compound & space group & functional & density of states within about 0.4 eV of the Fermi level [states/eV per atom] \\
\hline
ordered TiS0.5SeTe0.5 & P3m1, trigonal & r2SCAN & 0.445 \\